Simulation summary

Formula	Symmetry	Theory	Result
PtMg₂Sr	Cmcm	PBEsol+SOC	a-axis plasma energy 3.5 eV; ħω_p,b 3.0 eV; c-axis plasma frequency 4.5 eV
Zn₂HgTe₃	Cc	r2SCAN+rVV10	vibrational Helmholtz free energy at 50 K 19 meV per atom; vibrational Helmholtz free energy at 100 K 11 meV per atom; vibrational Helmholtz free energy at 200 K -18 meV per atom; vibrational Helmholtz free energy at 298 K -59 meV per atom; vibrational Helmholtz free energy at 600 K -230 meV per atom; vibrational Helmholtz free energy at 1000 K -516 meV per atom
Sn₂O₃	C2/m	r2SCAN+rVV10 and r2SCAN	mean polar LO phonon energy 65 meV
WTlBr₆	C2/c	r2SCAN+U+rVV10	computed band-gap energy 1.07 eV